First-principles data

Formula & Case & Method & Remark & Segregation energy from the same sort of site in bulk TiSi2 (negative if bound) at the most stable site [eV] \\
\hline
Mn replacing Ti at the (113) twin boundary of C54-type TiSi2 & areal solute density 1.4 atoms/nm², lattice parameters ordered a < b < c & PBEsol & not checked against measurements & -1.02 \\